DFT results

intermetallic IrIn6 (P4/mmm, no. 123) (ε_biax = -3% in the (110) plane) was studied in DFT-HSE06, where its density of states within about 0.2 eV of the Fermi level equals 0.413 states/eV per atom and its mean in-plane stress, positive in tension equals -3.178 GPa. Within optB88-vdW, Hf3 S3 Se1 Te2 (P31m, no. 157) is found to have a bulk modulus of 34 GPa. Within DFT-r2SCAN, I1 O3 Rb1 (R3m, no. 160) (fixed CsIO3 cell) (remark: without LO-TO splitting) is found to have a highest zone-center phonon of 764 cm-1. Within PET-OMat-S (machine-learned potential), zirconium titanium nitride (ZrTi2N3) (P4/mmm, no. 123) is found to have a shear modulus (Hill average) of 141.8 GPa, a Young's modulus (Hill average) of 359.0 GPa, an elastic constant C11 of 443.8 GPa, an elastic constant C12 of 196.6 GPa, an elastic constant C13 of 135.5 GPa and an elastic constant C33 of 481.3 GPa. lithium zirconium oxide (Li2ZrO3) (C2/c, no. 15) was studied in DFT-PBEsol (remark: without LO-TO splitting), where its highest zone-center phonon equals 676 cm-1. TiSn2Se6 (C2/m) (-3% biaxial strain in the (001) plane) was studied in r2SCAN+rVV10, where its lowest optical phonon at the zone centre (negative if imaginary) equals -83.35 cm⁻¹. Within DFT-r2SCAN, Cl6 Ge1 Rb1 Sc1 (P312, no. 149) (ε_biax = -1.5% in the (10-10) plane) (remark: without LO-TO splitting) is found to have a highest zone-center phonon of 306 cm-1. Mg1 S1 Se2 Zn2 (I-4m2, no. 119) (ε_biax = +3% in the (100) plane) was studied in N12-SX, where its calculated band gap equals 2.81 eV. In2Ga3P2As3 (Imm2) (-1% biaxial strain in the (001) plane) was studied in DFT-r2SCAN, where its calculated band gap equals 0.78 eV. Within DFT-r2SCAN, Ca2 Ge1 O10 Si3 (P-1, no. 2) is found to have a static dielectric constant of 10.1. intermetallic TaNi (P4/nmm, no. 129) (biaxially strained by +1.5% in the (001) plane, cell otherwise fixed) was studied in DFT-r2SCAN, where its lowest optical phonon at the zone centre (negative if imaginary) equals 136.5 cm⁻¹. Within DFT-HSE06, intermetallic NiIn4 (Pm-3m, no. 221) is found to have a density of states within about 0.2 eV of the Fermi level of 0.441 states/eV per atom. Cd2 S3 Te1 Zn2 (R3m, no. 160) was studied in DFT-PBEsol, where its bulk modulus equals 59 GPa. delafossite ScCuO2 (R-3m, no. 166) (ε_biax = +1% in the (11-20) plane) was studied in DFT-HSE06, where its strain normal to the (11-20) plane equals -0.706 %. Within EAM (force field), intermetallic Ag3Au5 (Amm2, no. 38) is found to have a shear modulus (Hill average) of 32.73 GPa, a Young's modulus (Hill average) of 91.22 GPa, a highest zone-centre vibration of the computed cell of 168.4 cm⁻¹, an energy of mixing from Au and Ag in the P63/mmc structure of -4.244 meV/atom, a Poisson's ratio (Hill average) of 0.394 and a longitudinal speed of sound in a polycrystal of 3.401 km/s. Within DFT-r2SCAN, InPbTe (R-3m) is found to have a calculated band gap of 0.00 eV. Br1 Cl3 O1 Rb1 V1 (P1, no. 1) was studied in DFT-r2SCAN, where its volume equals 26.9 Å³/atom. O2 Si1 (Ibam, no. 72) (-1.2% uniaxial strain parallel to [100]) was studied in DD-RSH-CAM, where its calculated band gap equals 10.84 eV. As measured, unstrained O2 Si1 (amorphous, fused silica) has a band gap of 9.0 eV (298 K). Al2 In3 N1 Sb4 (R3m, no. 160) was studied in PET-OMAD-S (machine-learned potential) (remark: without LO-TO splitting), where its highest zone-center phonon equals 692 cm-1. Hf3Zr3As3PN2 (Cm) was studied in PET-OMAD-S (machine-learned potential), where its volume equals 16.4 Å³/atom. francium sodium thallium fluoride (Fr2NaTlF6) (Fm-3m, no. 225) was studied in r2SCAN+D4+SOC, where its formation energy equals -2.67 eV/atom. Within PET-OMat-S (machine-learned potential), Tl3VSe3S (R3m) is found to have a transverse speed of sound in a polycrystal of 1.028 km/s and an elastic Debye temperature of 110.5 K. intermetallic Ti2RhCuAl2 (P-6m2, no. 187) was studied in DFT-PBEsol, where its resistivity times mean free path, ρλ (in the basal plane) equals 23.24 10⁻¹⁶ Ω m², its resistivity times mean free path, ρλ (along c) equals 5.185 10⁻¹⁶ Ω m², its Poisson's ratio (Hill average) equals 0.356, its longitudinal speed of sound in a polycrystal equals 5.881 km/s, its transverse speed of sound in a polycrystal equals 2.782 km/s and its elastic Debye temperature equals 383.5 K. Within SevenNet-l3i5 (machine-learned potential), barium tungsten oxide (Ba2WO4) (I4/mmm, no. 139) (remark: doubtful: it relaxed to a cell whose proportions differ from the given one's by over 8%) is found to have a volume of 17.3 Å³/atom. PdAuIn2 (P4/mmm) was studied in DFT-PBEsol, where its density of states within about 0.2 eV of the Fermi level equals 0.282 states/eV per atom, its mean Fermi velocity equals 9.934 10⁵ m/s, its shear modulus (Hill average) equals 15.32 GPa, its Young's modulus (Hill average) equals 44.00 GPa, its elastic constant C11 equals 126.0 GPa and its elastic constant C12 equals 106.0 GPa. Within r2SCAN+SOC, Ag1 Br3 Fr2 I3 Lu1 (Fmm2, no. 42) (remark: doubtful) is found to have a hole mass (harmonic mean over directions) of 0.628 m_e. Within SevenNet-0 (machine-learned potential), intermetallic CoNiAl2 (P4/mmm, no. 123) is found to have a lowest optical phonon at the zone centre (negative if imaginary) of 103.2 cm⁻¹. Within DFT-HSE06, CrB2 (R-3m) (on the lattice of MoB2) is found to have a density of states within about 0.2 eV of the Fermi level of 0.286 states/eV per atom. Cl2 La2 O3 Pb2 S1 (Pm, no. 6) was studied in DFT (LDA) (remark: doubtful: it includes the strain energy of another functional's geometry), where its energy of mixing from LaPbO2Cl and LaPbS2Cl in the P21/m structure equals 80.85 meV/atom. B1 Br2 O3 Rb1 Zn2 (R32, no. 155) was studied in DFT-r2SCAN (remark: without LO-TO splitting), where its highest zone-center phonon equals 1258 cm-1. K2Sn2Se5S (P1) was studied in M06-2X, where its calculated smallest direct gap equals 4.705 eV. Hg1 Se1 Te3 Zn3 (Pmm2, no. 25) ([100]–[010] shear strain: +3.38%) was studied in HISS+SOC, where its calculated band gap equals 1.40 eV.